When ScAgCuIn [F-43m] is calculated with HSE, the volume is 18.0 Å³/atom.